Simulation summary

Task: estimate the HSE06@PBE result for the (001) face of orthorhombic SiGe (Pmma, #51) (H-passivated thin film, t = 5.6 Å).
Answer: calculated band gap 2.58 eV
As measured, Si0.5Ge0.5 (alloy, amorphous) has an optical gap of 1.45 eV (film, hydrogenated a-Si,Ge:H, about 50 at.% Ge, glow discharge, Tauc plot).

Q: What does DFT-HSE06 give for trigonal ScSbGe<sub>2</sub>Se<sub>5</sub> (P3m1, #156) (remark: doubtful: it includes the strain energy of another functional's geometry)?
A: The energy of mixing from Sc2Ge2Se5 and Sb2Ge2Se5 in the P-3m1 structure is -10.97 meV/atom.